Simulation summary

Crystal, Space group, Method, Result
CuGa5Se8, P-42m, "the study of doping limits (r2SCAN, against HSE06's band edges)", n-type Fermi-level pinning position below the conduction band edge 0.377 eV; p-type Fermi level limit above E_v 0.25 eV
Ba2Ca(BO3)2, C2/m, r2SCAN+rVV10, formation enthalpy -3.16 eV/atom